Computed values

PBE0 predicts that bismuth scandium oxide (BiScO3) (P3m1) has a calculated smallest direct gap of 2.926 eV.